Simulation summary

Compound; Space group; Theory; Electron band mass [m₀]; expt.
orthorhombic Na2TlGdO4; #69; r²SCAN; 0.38; -
orthorhombic CaBiGaB2O7; #35; r²SCAN; 0.96; -
orthorhombic Ba2InAlSe5; #36; r2SCAN+rVV10; 0.34; -
monoclinic AsSeCl; #14; r2SCAN+rVV10; 0.59; -
orthopyroxene-type cobalt metasilicate; -; r2SCAN+U; 38.00; -
tetragonal Li2PbGeSe4; #121; r²SCAN; 0.42; -
C9H16O5Si2; C2/c; r2SCAN+rVV10; 1.20; -
orthorhombic thallium bromide; #63; r2SCAN+rVV10; 0.30; TlBr (phase not stated): electron mass 0.525 m_e (polaron mass, at 5 K or lower, cyclotron resonance)
Tl2LaCeSe4; P2/m; r2SCAN+rVV10; 8.20; -
monoclinic Sr2SiTe2Se2; #11; r2SCAN+rVV10; 0.44; -
triclinic C5H6AgN3O3; #1; r2SCAN+rVV10; 3.10; -
Rb3ScPu2Te6; C2/m; r2SCAN+rVV10; 20.00; -
cubic cesium perchlorate; -; r²SCAN; 0.58; -
monoclinic C11H14N2O5; #4; r2SCAN+rVV10; 3.50; -
BaBePH; P3m1; r²SCAN; 0.73; -
triclinic C13H17BrCl2N2OPtS; #2; r2SCAN+rVV10; 9.00; -
Sr3AlSb3; Pnma; r2SCAN+rVV10; 0.36; -
monoclinic ScGaO3; #15; r²SCAN; 0.55; -
orthorhombic lead chromate; #62; r²SCAN; 1.20; -
cubic Cs2KTlF6; #225; r²SCAN; 0.88; -
monoclinic Tl2Ag2US4; #12; r²SCAN; 3.00; -
orthorhombic BaPb3S4; #65; r2SCAN+rVV10; 0.21; -
triclinic C18H20Ag2N4O6S2; #2; r2SCAN+rVV10; 15.00; -
monoclinic RbLiCdS2; #12; r2SCAN+rVV10; 0.30; -